First-principles data

At the GFN1-xTB (tight binding) level, monoclinic GeSi2N4 (space group Cc, monoclinic) (-0.8% uniaxial strain along [010]) shows a V/N of 10.8 Å³/atom.
According to PET-MAD-S 1.6 (machine-learned potential), BAl3N4 (space group P-43m) has a V/N of 9.2 Å³/atom.